Simulation summary

Ca$_4$FeNi$_2$C$_5$ (C2/m) (-1.5% biaxial strain in the (001) plane) was studied in DFT (PBEsol) (remark: not the ground state), where its maximum distance from Ca to its first-shell neighbors equals 3.162 Å and its (001) out-of-plane strain equals 1.806 %.